r2SCAN predicts that CuPtAsO (P4/nmm) (remark: doubtful) has a density of states within about 0.2 eV of the Fermi level of 0.452 states/eV per atom.
PBEsol+SOC predicts that Cu2MnCl4 (copper manganese chloride) (I-4) has a net moment of 0.71 μB per atom.
TM predicts that L12 Ni3Pt (-1% biaxial strain parallel to (111)) has a volume of 11.6 Å³ per atom.
LDA predicts that Na3Ba3As2Bi (P-62m) (at 3 GPa) has a hole mass (harmonic mean over directions) of 0.208 m_e.
r2SCAN gives BaBi2O4 (barium bismuth oxide) (Fd-3m) an energy of formation of -1.68 eV per atom.
SevenNet-0 (machine-learned potential) predicts that intermetallic TaMoRuNi5 (Pmm2) has a volume of 12.6 Å³ per atom.
PBEsol predicts that Si2CN4 (Aea2) has a volume of 13.4 Å³ per atom.
SevenNet-0 (machine-learned potential) gives intermetallic Ca3ScPt4 (P4/mmm) an energy of formation of -0.98 eV per atom.